r²SCAN predicts that CaCuAg (#14) has an unscreened Drude plasma frequency ħω_p of 4.45 eV, a smallest principal Drude plasma energy ħω_p of 3.97 eV, a lowest volume plasmon energy Ep of 8.52 eV, a Q_LSP (−ε′/ε″) at 633 nm of 1.0, a solar-weighted absorptance of an optically thick sample of 30 % and a T_vis of a 10 nm film of 41 %.
r2SCAN+rVV10 predicts that TiNbTe4 (C2/m) has a density of states at the Fermi energy including spin-orbit interaction of 0.59 per eV per atom.
r²SCAN predicts that Nb6AlSb (#200) has a ΔHf of -0.29 eV atom⁻¹.
r2SCAN+rVV10 gives SnGe2F6 (#15) an atomic volume of 15.9 A^3/atom.